Calculated properties

Task: estimate the HSE06-D3//r2SCAN+rVV10 result for ClF3 adsorbed on the clean GaAs(110) surface (coverage 0.74 per nm², reacted: split into Cl (on As), F (on As) and 2 × F (on Ga), 3 Cl-F bonds opened) (remark: the same calculation in r2SCAN+rVV10 missed its lab check).
Answer: reaction energy for chemisorption from the gas, with reaction at the surface (negative = exothermic) -8.37 eV